Simulation summary

With PBE+D3, we obtain for the zincblende CdO(110) surface (10.8 Å thick film) (remark: doubtful: it includes the strain energy of another functional's geometry) a specific surface energy of 0.98 J/m². In experiments on CdO (Fm-3m), the mean surface energy is 0.5 J/m² (rough surface enthalpy from heat of dissolution of powder, heat of solution calorimetry).
With PBEsol, we obtain for the VTaC2(110) surface [#123] (6.5 Å thick film) a specific surface energy of 1.67 J/m².
Calculations on the chalcopyrite MgSiN2(110) surface (8.1 Å thick film) with MACE-MPA-0+D3(BJ) (machine-learned potential) yield a specific surface energy of 2.75 J/m².
Calculations on the ordered InP0.2As0.8(11-20) surface [#160] (6.5 Å thick film) with PBE yield a specific surface energy of 0.50 J/m².
With WC, we obtain for the Co2C(100) surface [#58] (6.5 Å thick film) (remark: doubtful: it includes the strain energy of another functional's geometry) a specific surface energy of 2.80 J/m².
With PBE, we obtain for the (11-20) surface of IrAuIn4 [R-3m] (9.2 Å film) a specific surface energy of 0.74 J/m².
Calculations on the (001) surface of Fe4Co [I4/mmm] (14.3 Å film) with PBE yield a specific surface energy of 2.62 J/m².
Calculations on the ordered Hf0.25Zr0.75(0001) surface [#194] (5.1 Å thick film) with MACE-MPA-0 (machine-learned potential) yield a specific surface energy of 1.40 J/m².
Calculations on the InGa2N3(010) surface [#44] (10.0 Å thick film) with PBE yield a specific surface energy of 1.57 J/m².
Calculations on the (110) surface of In3AsP2 [P4mm] (5.6 Å film) with PET-OMat-S (machine-learned potential) yield a specific surface energy of 0.28 J/m².
Calculations on the B3As2Sb(11-20) surface [#156] (3.5 Å thick film) with WC (remark: doubtful: it includes the strain energy of another functional's geometry) yield a specific surface energy of 1.10 J/m².
With PBE, we obtain for the B20 CoGe(001) surface (7.0 Å thick film) a specific surface energy of 1.28 J/m².